When Mg4Ir10CoNiB4 (space group P4/m) is calculated with r2SCAN+rVV10 (remark: doubtful: it includes the strain energy of another functional's geometry), the formation energy from the elements is -0.4 eV atom⁻¹.

When GeSi3 (space group P2/m) is calculated with DFT (r2SCAN) (remark: doubtful: it includes the strain energy of another functional's geometry), the formation energy from the elements is 0.0 eV atom⁻¹.

When HfZrTi2S8 (space group P1) is calculated with PET-MAD-S 1.6 (machine-learned potential), the formation energy from the elements is -1.5 eV atom⁻¹.

We ran MACE-MPA-0+D3(BJ) (machine-learned potential) on ilmenite sodium metaantimonate and found that its formation energy from the elements is -1.9 eV atom⁻¹.

When hafnium nickel gallium arsenide (HfNi2GaAs) (space group I4mm) is calculated with MACE-MPA-0 (machine-learned potential), the formation energy from the elements is -0.5 eV atom⁻¹.

We ran DFT-PBE on ordered Ba0.5Ca0.5ZrO3 (space group Fm-3m) and found that its formation energy from the elements is -3.2 eV atom⁻¹.

When Ti2OS2 (space group P-6m2) is calculated with SevenNet-l3i5 (machine-learned potential), the formation energy from the elements is -1.9 eV atom⁻¹.

When tantalum niobium nitride (TaNb5N6) (space group Pmm2) is calculated with DFT (r2SCAN) (remark: doubtful: it includes the strain energy of another functional's geometry), the formation energy from the elements is -1.3 eV atom⁻¹.

We ran LAK on rocksalt scandium mononitride (remark: doubtful: it includes the strain energy of another functional's geometry) and found that its formation energy from the elements is -2.1 eV atom⁻¹. When ScN (Fm-3m) is measured, the formation enthalpy is -75 kcal/mol (298 K).

We ran DFT-PBEsol on Ir2PdNiSi2Ge2 (space group Pm) and found that its formation energy from the elements is -0.5 eV atom⁻¹.

We ran DFT-PBE on Tl2ZnI2Cl2 (space group P2_1) and found that its formation energy from the elements is -0.9 eV atom⁻¹.

When lithium gallium aluminum oxide (Li3Ga2AlO6) (space group C2/m) is calculated with MACE-MPA-0 (machine-learned potential), the formation energy from the elements is -2.3 eV atom⁻¹.

We ran r2SCAN+D3(BJ) on a sheet of MgSn5O6 (space group Pmm2) (1 layer) and found that its formation energy from the elements is -1.5 eV atom⁻¹.

When strontium lead hafnium oxide (Sr2PbHfO6) (space group Fm-3m) is calculated with MACE-MPA-0 (machine-learned potential), the formation energy from the elements is -2.6 eV atom⁻¹.

We ran PBE+D3(BJ) on ordered GaTeCl0.5I0.5 (space group P2/m) and found that its formation energy from the elements is -0.6 eV atom⁻¹.

When ordered MgIn1.5Al0.5O4 (space group R-3m) is calculated with MACE-MPA-0 (machine-learned potential), the formation energy from the elements is -2.3 eV atom⁻¹.